Task: estimate the r2SCAN meta-GGA result for SnGe₈C in R3m, #160 (remark: doubtful: the k-mesh, or the interpolation on it, may be too coarse).
Answer: mean density of states in a window of roughly ±0.2 eV centred on EF 0.076 states/eV per atom

Q: What does r2SCAN meta-GGA give for Ni₄Pd₂Pt in R3m, #160 (non-spin-polarized)?
A: The mean density of states in a window of roughly ±0.4 eV centred on EF is 1.996 states/eV per atom.

Q: What does r2SCANh give for Sn₂PbSrO₆ in I4̄2m, #121 ((100) plane strained biaxially by +3%, remaining dimensions unchanged)?
A: The calculated bandgap energy is 2.50 eV.

Q: What does r2SCAN meta-GGA give for Sn₇S₆Te in R3̄m, #166?
A: The volume per atom is 25.5 A^3/atom.

Task: estimate the rVV10 result for AlSe in P6₃mc, #186 (keeping the GaSe lattice).
Answer: calculated minimum direct band gap 1.286 eV

Task: estimate the r2SCAN+D4 result for Cu3In2Ag in Amm2.
Answer: calculated bandgap energy 0.00 eV

Task: estimate the EAM (force field) result for Pd₈Zr in I4/mmm, #139.
Answer: GH 34.52 GPa, polycrystalline Young's modulus (Hill) 96.29 GPa, elastic stiffness c11 215.2 GPa, elastic stiffness c12 104.7 GPa, elastic stiffness c13 139.9 GPa and elastic stiffness c33 172.2 GPa

Task: estimate the r2SCAN meta-GGA result for HfSrSe₃ in I4/mcm, #140.
Answer: electron band mass 0.34 m_0

Q: What does r2SCAN meta-GGA give for HfPbK₂Se₄ in P2/m, #10?
A: The ΔEf is -1.34 eV/atom.

Q: What does DFT (PBEsol) give for Ni₃PdFeCo₃ in P4mm, #99?
A: The lattice constant a is 2.500 Å, the length of lattice vector c is 14.24 Å, the mass density is 9.614 g/cc and the average distance from each atom to its closest neighbor is 2.469 Å.

Task: estimate the SCAN+rVV10 result for TiN in Pm3̄m, #221.
Answer: mean density of states in a window of roughly ±0.4 eV centred on EF 0.795 states/eV per atom and total energy with respect to the WC structure type 783.0 meV atom⁻¹

Q: What does HSE06+D3(BJ) give for C14N2H6SeS in P1 (at 6 GPa)?
A: The calculated bandgap energy is 1.93 eV.

Q: What does DFT (PBEsol) give for MnCdS₂ in Cm, #8 (+1% (100) biaxial strain)?
A: The lattice constant a is 6.778 Å, the lattice constant b is 4.048 Å, the length of lattice vector c is 6.978 Å, the mass density is 4.262 g/cc, the average distance from each atom to its closest neighbor is 2.398 Å and the shortest Cd–neighbor distance in the first coordination shell is 2.505 Å.

Q: What does DD-r2SCANH give for SO₃ in P2₁/c, #14?
A: The energy at which optical absorption first reaches 10 per micrometre is 11.01 eV, the reflectance R at λ = 589 nm is 4.593 %, the real refractive index (589 nm) is 1.546, the extinction coefficient k at 589 nm is 0.000, the real refractive index (193 nm) is 1.626 and the extinction coefficient k at 193 nm is 0.000.

Q: What does MACE-MPA-0 (machine-learned potential) give for PbZn₂Se₄ in I4̄, #82?
A: The elastic stiffness c44 is 21.76 GPa, the Poisson's ratio (Voigt–Reuss–Hill average) is 0.299, the polycrystalline longitudinal sound velocity is 3.008 km s⁻¹, the aggregate shear-wave velocity VS is 1.611 km s⁻¹ and the elastic-constant Debye temperature TD is 177.9 K.

Task: estimate the r2SCAN meta-GGA result for AuMn₅ in P6̄2m, #189 (remark: doubtful).
Answer: mass density 8.391 g/cc, average distance from each atom to its closest neighbor 2.754 Å, lattice constant a 4.940 Å, length of lattice vector c 4.416 Å and mean Au-site bond distance (CN = 12) 2.804 Å

Q: What does HSE06 hybrid DFT give for MgAsP in C222, #21?
A: The volume per atom is 22.7 A^3/atom.

Task: estimate the r2SCAN meta-GGA result for Mg₂Pb₄Se₅Te in P3̄m1, #164 (+2.4% (112̄0) biaxial strain).
Answer: calculated bandgap energy 0.59 eV

Task: estimate the PET-MAD-S 1.6 (machine-learned potential) result for MgBa₂P₂ in Cmc2₁, #36.
Answer: ΔEf -1.22 eV/atom

Task: estimate the revTPSS result for MnSrNa₂P₂O₈ in P3̄m1, #164 (remark: doubtful: it includes the strain energy of another functional's geometry).
Answer: ΔEf -2.34 eV/atom

Task: estimate the DFT (PBEsol) result for Pb₂ScLiO₆ in R3, #146 (remark: doubtful).
Answer: directionally averaged hole effective mass (harmonic mean) 3.275 m_0

Task: estimate the DFT (PBEsol) result for Al₆InZnCo₈ in Fmmm, #69.
Answer: volume per atom 11.7 A^3/atom

Q: What does r2SCAN meta-GGA give for NbAu₃Te₄ in P4̄2m, #111?
A: The ΔEf is -0.13 eV/atom.

Task: estimate the DFT (PBEsol) result for PbMgCs₂P₂ in P4̄m2, #115.
Answer: ΔEf -0.34 eV/atom